Compound & Symmetry & Case & Functional & Remark & Formation enthalpy [eV] \\
\hline
La6OsI10 & P-1, no. 2 & neutral lanthanum vacancy (site 2 of 3), 34-atom supercell, referenced to the pure elements & r2SCAN+D3(BJ)-ATM & doubtful: it includes the strain energy of another functional's geometry & 2.46 \\